formula & symmetry & theory & remark & result \\
\hline
Zr4PdZn & P4/mmm & r2SCAN & - & modulus of the zinc nuclear quadrupole coupling e²Qq/h 3.59 MHz; highest-frequency Zn NQR line 1.08 MHz \\
K2Hg2F7 & Cmmm & r2SCAN & - & magnetization M 0.09 μB/atom \\
ZnBaS2 & Pnma, No. 62 & r²SCAN+rVV10 & - & elastic stiffness C11 60.6 GPa; elastic stiffness C12 28.3 GPa; elastic stiffness C13 45.3 GPa; elastic stiffness C22 90.6 GPa; elastic stiffness C23 33.5 GPa; elastic stiffness C33 71.4 GPa \\
Sc4As2TeSe & P2/m, No. 10 & r2SCAN & metallic, and in good metals electrons carry most of the heat & bulk modulus divided by modulus of rigidity 1.52; P-wave velocity VP 5.50 km s⁻¹; S-wave velocity VS 3.26 km s⁻¹; average speed of sound 3.61 km s⁻¹; Debye temperature θD 385 K; κ_min 0.86 W/(m·K) \\
U2PS & R-3m, No. 166 & r2SCAN & - & magnetization M 1.33 μB/atom \\
AlGa2Ti3 & Cmmm, No. 65 & r2SCAN & - & minimum gallium–aluminum bond distance d_min 2.78 Å; shortest Ti–Ti bond length 2.78 Å; minimum titanium–gallium bond distance d_min 2.79 Å \\
V2TaP & Cmcm, No. 63 & r2SCAN & - & number of electrons in occupied 5d states per Ta atom 4.2; centroid of the occupied Ta 5d PDOS (EF = 0) -2.69 eV; number of electrons in occupied 3d states per V atom 4.0; centroid of the occupied V 3d PDOS (EF = 0) -2.10 eV; number of electrons in occupied 3p states per P atom 3.7; centroid of the occupied P 3p PDOS (EF = 0) -5.48 eV \\
Ba8Sb5H & I-4, No. 82 & r²SCAN+rVV10 & - & E_form -1.21 eV/atom \\
BiZrHfSb & P-6m2, No. 187 & r²SCAN+rVV10 & - & ⟨ε2^inter⟩ (800–2500 nm) 33 \\
Nb2TaTi8 & C2/m, No. 12 & r2SCAN & - & density of states at the Fermi energy 1.19 per eV per atom \\
CrTi3Se8 & R-3m & r²SCAN+rVV10 & - & avg. Bader charge (Cr) 1.22 e; avg. Bader charge (Ti) 1.70 e; avg. Bader charge (Se) -0.79 e \\
In7Sr11 & Fm-3m, No. 225 & r2SCAN & - & shear modulus μ 16.7 GPa; Young's modulus 41.1 GPa; Poisson's coefficient ν 0.23; density ρ 4.15 g/cm^3; bulk modulus of elasticity 25.7 GPa; universal anisotropy 0.04 \\
V2Ta4Si3C3 & C2/c, No. 15 & r2SCAN & - & mean Bader atomic volume of tantalum 12.7 Å3; mean Bader atomic volume of vanadium 8.9 Å3; mean Bader atomic volume of silicon 17.4 Å3; mean Bader atomic volume of carbon 11.0 Å3 \\
Sn6GaLa3 & Cmmm, No. 65 & r2SCAN & - & mean Bader atomic volume of lanthanum 23.6 Å3; mean Bader atomic volume of gallium 22.9 Å3; mean Bader atomic volume of tin 31.4 Å3 \\
TlCsO2 & R-3m, No. 166 & r2SCAN & - & effective mass of holes in the a–b plane 2.2 m0; effective mass of holes in the c direction 2.0 m0 \\
La3Ge3Si & Imm2, No. 44 & r2SCAN & - & minimum germanium–silicon bond distance d_min 2.42 Å; shortest Ge–Ge bond length 2.61 Å; minimum lanthanum–silicon bond distance d_min 3.12 Å; minimum lanthanum–germanium bond distance d_min 3.14 Å \\
SiBiP & Cc, No. 9 & r²SCAN+rVV10 & - & number of electrons in occupied 3p states per Si atom 2.5; number of electrons in occupied 6s states per Bi atom 1.9; centroid of the occupied Bi 6s PDOS (EF = 0) -10.82 eV; number of electrons in occupied 6p states per Bi atom 3.0; centroid of the occupied Bi 6p PDOS (EF = 0) -2.70 eV; number of electrons in occupied 3p states per P atom 3.6 \\
Ni2AgGa & P4/mmm & r2SCAN & - & Ga-site Vzz -0.49 ×10²¹ V/m²; EFG asymmetry (Ga) 0.00; modulus of the gallium nuclear quadrupole coupling e²Qq/h 2.05 MHz; highest-frequency Ga NQR line 1.02 MHz \\
Na3I2Br & I4/mmm, No. 139 & r²SCAN+rVV10 & - & E_form -1.57 eV/atom \\
Ga4IrMg & Pmma, No. 51 & r2SCAN & - & theoretical Eg^SOC 0.00 eV \\
Al6Zn & Cmcm, No. 63 & r2SCAN & - & number of electrons in occupied 3d states per Zn atom 9.9; centroid of the occupied Zn 3d PDOS (EF = 0) -8.37 eV; number of electrons in occupied 3p states per Al atom 2.2; centroid of the occupied Al 3p PDOS (EF = 0) -4.42 eV \\
cubic perovskite MgTlF3 & - & r2SCAN & - & electron effective mass 0.44 m0 \\
InBi4Se7 & P-3m1, No. 164 & r²SCAN+rVV10 & - & ε′(633 nm) 17; ε2 at 633 nm 13 \\
BaCsAsS4 & Pnma, No. 62 & r²SCAN+rVV10 & - & mean Bader atomic volume of cesium 36.9 Å3; mean Bader atomic volume of barium 26.8 Å3; mean Bader atomic volume of arsenic 13.6 Å3; mean Bader atomic volume of sulfur 32.1 Å3 \\